Calculated properties

| Formula | System | Functional | Remark | Work function shift ΔΦ on coating [eV] |
|---|---|---|---|---|
| bare Rh(111) surface | ordered monolayer of the thiol C12H10S (R-SH → RS* + ½ H2, R = biphenyl-4-yl), 3.22 molecules per nm², 1 per cell | r2SCAN+rVV10 on rev-vdW-DF2 geometries | this kind of calculation missed its lab check; such changes were mostly too negative | -1.49 |